DFT results

We ran PBEsol on SrMgAgSn2 (I-4m2) and found that its formation energy is -0.5 eV per atom. When Sb₂Te₂Se₃ (C2/m) is calculated with SevenNet-l3i5+D3(BJ) (machine-learned potential) (remark: doubtful: it relaxed to a cell whose proportions differ from the given one's by over 8%), the formation energy is -0.1 eV per atom.